PBEsol run on cubic antiperovskite Mg₃NAs, under an applied pressure of 5 GPa finished: volume = 14 Å³ per atom
HSE06 run on Sn₂TlRbCl₆ [R3] finished: volume = 36 Å³ per atom